Computed values

Au7Ag5(010) [C2/m], t_film = 8.6 Å / DFT (PBEsol) / vacuum work function 4.85 eV
SrRhGe3 [I4mm], (100) surface, 6.6 Å film / MGGAC / vacuum work function 3.82 eV
Zr5FeZn4 [P4/mmm], (110) surface, 9.2 Å film / r²SCAN+rVV10 / vacuum work function 4.15 eV
Zr2Ti3Ni2(010) [C2/m], t_film = 9.7 Å / DFT (PBEsol) / vacuum work function 3.83 eV
CaRuO3 [Pnma], (001) surface, 5.3 Å film / r2SCAN meta-GGA / vacuum work function 4.03 eV
Zr4Ag3(100) [I4/mmm], t_film = 6.7 Å / HSE06 hybrid DFT / vacuum work function 3.36 eV
Hf6GaSb2(10-10) [P-62m], t_film = 19.4 Å / r²SCAN-L / vacuum work function 3.83 eV
TaW2Mo(010) [Imm2], t_film = 9.0 Å / vdW-DF3-opt1 / vacuum work function 4.86 eV
V6Mo(100) [C2/m], t_film = 13.3 Å / r2SCAN meta-GGA / vacuum work function 4.01 eV
PdNb2S4Se2 [C2/m], 2D form, layer number N = 1 / r²SCAN+D3(BJ) / vacuum work function 5.44 eV
Sc4Pt2AuAg(11-20) [R-3m], t_film = 9.3 Å / DFT-LDA / vacuum work function 3.34 eV
Y6Ru5Ag, (001) surface slab, ~7 Å thick ({110} of the parent cubic lattice), outermost Ru replaced by Rh / DFT-LDA / vacuum work function 3.27 eV